DFT results

[r²SCAN] Zr6TaRh5 in Immm: free-carrier plasma energy without interband screening = 3.66 eV, minimum unscreened plasma energy over polarizations = 3.21 eV, energy of the lowest-lying plasmon = 11.90 eV, plasmonic figure of merit −ε′/ε″ at 633 nm = 0.30, solar absorptivity of the opaque material = 36 %, light transmittance τ_v of a 10 nm layer = 22 %
[r²SCAN] Na6PtGe2 in R-3m: free-carrier plasma energy without interband screening = 2.28 eV, minimum unscreened plasma energy over polarizations = 1.35 eV, energy of the lowest-lying plasmon = 7.58 eV, plasmonic figure of merit −ε′/ε″ at 633 nm = 0.75, solar absorptivity of the opaque material = 58 %, light transmittance τ_v of a 10 nm layer = 68 %
[r²SCAN] tetragonal Zr₄CoPd in P4/mcc: free-carrier plasma energy without interband screening = 2.45 eV, energy of the lowest-lying plasmon = 15.80 eV, plasmonic figure of merit −ε′/ε″ at 633 nm = 0.34, solar absorptivity of the opaque material = 36 %, light transmittance τ_v of a 10 nm layer = 23 %, bandwidth of hyperbolic dispersion = 0.00 eV
[r²SCAN] cubic Pd₄In₃Sn in Im3̄m: free-carrier plasma energy without interband screening = 6.59 eV, energy of the lowest-lying plasmon = 11.57 eV, plasmonic figure of merit −ε′/ε″ at 633 nm = 0.71, solar absorptivity of the opaque material = 31 %, light transmittance τ_v of a 10 nm layer = 36 %, avg. Im ε_inter for λ from 800 to 2500 nm = 22
[r²SCAN] tetragonal SrCa₂Mg in P4mm: free-carrier plasma energy without interband screening = 4.04 eV, energy of the lowest-lying plasmon = 8.67 eV, plasmonic figure of merit −ε′/ε″ at 633 nm = 1.5, solar absorptivity of the opaque material = 28 %, light transmittance τ_v of a 10 nm layer = 60 %, bandwidth of hyperbolic dispersion = 0.00 eV
[r²SCAN] tetragonal Tm₂Pd₂In in P4/mbm: free-carrier plasma energy without interband screening = 3.80 eV, minimum unscreened plasma energy over polarizations = 3.36 eV, energy of the lowest-lying plasmon = 13.42 eV, plasmonic figure of merit −ε′/ε″ at 633 nm = 0.30, solar absorptivity of the opaque material = 39 %, light transmittance τ_v of a 10 nm layer = 32 %
[r²SCAN] CuZn2GeSe4 in I-42m: free-carrier plasma energy without interband screening = 2.04 eV, minimum unscreened plasma energy over polarizations = 1.07 eV, energy of the lowest-lying plasmon = 0.70 eV, interband absorption onset energy = 0.89 eV, width of the transparent window on the high-energy side of the plasmon = 0.19 eV, solar absorptivity of the opaque material = 73 %
[r²SCAN] orthorhombic La₂RhGe₃ in Pmm2: free-carrier plasma energy without interband screening = 2.59 eV, minimum unscreened plasma energy over polarizations = 1.94 eV, energy of the lowest-lying plasmon = 13.75 eV, solar absorptivity of the opaque material = 47 %, light transmittance τ_v of a 10 nm layer = 24 %, bandwidth of hyperbolic dispersion = 0.00 eV
[r²SCAN] orthorhombic Sc₂CuSe in Cmcm: free-carrier plasma energy without interband screening = 3.11 eV, minimum unscreened plasma energy over polarizations = 1.83 eV, energy of the lowest-lying plasmon = 15.95 eV, plasmonic figure of merit −ε′/ε″ at 633 nm = 0.22, solar absorptivity of the opaque material = 49 %, light transmittance τ_v of a 10 nm layer = 52 %
[r²SCAN] Zr4Ru3Rh in Pmmm: free-carrier plasma energy without interband screening = 4.54 eV, minimum unscreened plasma energy over polarizations = 4.16 eV, energy of the lowest-lying plasmon = 11.60 eV, solar absorptivity of the opaque material = 44 %, light transmittance τ_v of a 10 nm layer = 27 %, bandwidth of hyperbolic dispersion = 0.00 eV
[r²SCAN] cubic LaYScMg in F4̄3m: free-carrier plasma energy without interband screening = 2.71 eV, energy of the lowest-lying plasmon = 11.43 eV, plasmonic figure of merit −ε′/ε″ at 633 nm = 0.19, solar absorptivity of the opaque material = 40 %, light transmittance τ_v of a 10 nm layer = 26 %, avg. Im ε_inter for λ from 800 to 2500 nm = 36
[r²SCAN] orthorhombic YAu₆In in Pmm2: free-carrier plasma energy without interband screening = 5.22 eV, minimum unscreened plasma energy over polarizations = 5.00 eV, plasmonic figure of merit −ε′/ε″ at 633 nm = 0.71, solar absorptivity of the opaque material = 32 %, light transmittance τ_v of a 10 nm layer = 28 %, bandwidth of hyperbolic dispersion = 0.00 eV
[r²SCAN] monoclinic V₂Ru in C2/m: free-carrier plasma energy without interband screening = 5.54 eV, minimum unscreened plasma energy over polarizations = 5.20 eV, energy of the lowest-lying plasmon = 10.61 eV, solar absorptivity of the opaque material = 35 %, light transmittance τ_v of a 10 nm layer = 12 %, bandwidth of hyperbolic dispersion = 0.00 eV
[r²SCAN] BaAg6Si2 in P4/mmm: free-carrier plasma energy without interband screening = 4.91 eV, plasmonic figure of merit −ε′/ε″ at 633 nm = 0.28, solar absorptivity of the opaque material = 38 %, light transmittance τ_v of a 10 nm layer = 30 %, bandwidth of hyperbolic dispersion = 0.00 eV, avg. Im ε_inter for λ from 800 to 2500 nm = 30
[r²SCAN] tetragonal Ca₇Ni₄Si₁₃ in P4/m: free-carrier plasma energy without interband screening = 2.52 eV, minimum unscreened plasma energy over polarizations = 1.76 eV, energy of the lowest-lying plasmon = 15.91 eV, solar absorptivity of the opaque material = 46 %, light transmittance τ_v of a 10 nm layer = 21 %, bandwidth of hyperbolic dispersion = 0.00 eV
[r²SCAN] Mg5AuIn2 in Pbam: free-carrier plasma energy without interband screening = 5.92 eV, minimum unscreened plasma energy over polarizations = 5.56 eV, energy of the lowest-lying plasmon = 11.25 eV, plasmonic figure of merit −ε′/ε″ at 633 nm = 1.4, solar absorptivity of the opaque material = 18 %, light transmittance τ_v of a 10 nm layer = 17 %
[r²SCAN] orthorhombic LaNi₂Zn₁₀ in Fmmm: free-carrier plasma energy without interband screening = 4.42 eV, minimum unscreened plasma energy over polarizations = 4.36 eV, energy of the lowest-lying plasmon = 12.76 eV, plasmonic figure of merit −ε′/ε″ at 633 nm = 0.26, solar absorptivity of the opaque material = 32 %, light transmittance τ_v of a 10 nm layer = 18 %
[r²SCAN] orthorhombic Re₂P in Pnma: free-carrier plasma energy without interband screening = 4.37 eV, minimum unscreened plasma energy over polarizations = 3.82 eV, solar absorptivity of the opaque material = 48 %, light transmittance τ_v of a 10 nm layer = 16 %, bandwidth of hyperbolic dispersion = 0.00 eV, avg. Im ε_inter for λ from 800 to 2500 nm = 16
[r²SCAN] CuS2 in Pa-3: free-carrier plasma energy without interband screening = 4.41 eV, energy of the lowest-lying plasmon = 1.90 eV, width of the transparent window on the high-energy side of the plasmon = 0.00 eV, solar absorptivity of the opaque material = 53 %, light transmittance τ_v of a 10 nm layer = 86 %, avg. Im ε_inter for λ from 800 to 2500 nm = 8.4
[r²SCAN] BaPt2Cu3 in P6/mmm: free-carrier plasma energy without interband screening = 4.68 eV, minimum unscreened plasma energy over polarizations = 4.16 eV, energy of the lowest-lying plasmon = 6.63 eV, plasmonic figure of merit −ε′/ε″ at 633 nm = 0.07, solar absorptivity of the opaque material = 43 %, light transmittance τ_v of a 10 nm layer = 29 %
[r²SCAN] Ca3Au4Zn7 in C2/m: free-carrier plasma energy without interband screening = 4.81 eV, minimum unscreened plasma energy over polarizations = 4.12 eV, energy of the lowest-lying plasmon = 11.08 eV, plasmonic figure of merit −ε′/ε″ at 633 nm = 1.1, solar absorptivity of the opaque material = 26 %, light transmittance τ_v of a 10 nm layer = 28 %
[r²SCAN] monoclinic Pd₈Ge₂Bi in C2/m: free-carrier plasma energy without interband screening = 4.74 eV, minimum unscreened plasma energy over polarizations = 4.07 eV, plasmonic figure of merit −ε′/ε″ at 633 nm = 0.28, solar absorptivity of the opaque material = 37 %, light transmittance τ_v of a 10 nm layer = 27 %, bandwidth of hyperbolic dispersion = 0.00 eV
[r²SCAN] Ce3CBi in Pm-3m: free-carrier plasma energy without interband screening = 3.55 eV, energy of the lowest-lying plasmon = 11.40 eV, solar absorptivity of the opaque material = 53 %, light transmittance τ_v of a 10 nm layer = 44 %, avg. Im ε_inter for λ from 800 to 2500 nm = 24
[r²SCAN] tetragonal Nb₂Rh₉Ga in P4/mmm: free-carrier plasma energy without interband screening = 4.88 eV, minimum unscreened plasma energy over polarizations = 4.18 eV, energy of the lowest-lying plasmon = 23.59 eV, solar absorptivity of the opaque material = 34 %, light transmittance τ_v of a 10 nm layer = 11 %, bandwidth of hyperbolic dispersion = 0.00 eV